compound & system & functional & remark & minimum Hf–O bond length [angstrom] & maximum Hf–O bond length [angstrom] & bond length between surface Hf and adsorbate N [angstrom] \\
\hline
bare monoclinic-phase HfO2 (-111) substrate & surface Hf atom (bonded to 6 O, and to N of the adsorbate; 0.8 Å below the adsorbate-free surface's top heavy atom; one of 2 alike) beside intact adsorbed SiH2(NHtBu)2, adsorbate coverage of 0.76 per nm² & r2SCAN+rVV10 & at best metastable, as a reacted form is lower & 2.02 & 2.36 & 2.50 \\